Calculated properties

At the DFT-PBEsol level, SrRu2P2 (I4/mmm, no. 139) (remark: without LO-TO splitting) shows a top optical phonon of 384 cm⁻¹. According to DFT-PBE, SrGaGeH (P3m1, no. 156) has a volume of 20 Å³ per atom. According to MACE-MPA-0 (machine-learned potential), WV2 (Fd-3m) has an energy of formation of 0.0 eV per atom. According to DFT-r2SCAN, KO3Br (R3m, no. 160) has a mean electron mass of 0.66 electron masses.